Formula	Symmetry	System	Method	Remark	Formation energy of the highest transition state for Co migration, referenced to bulk Co [eV]
MoSi₂	I4/mmm, No. 139	interstitial cobalt diffusion	r2SCAN meta-GGA	not checked against measurements; may not be converged with the cell's size	5.82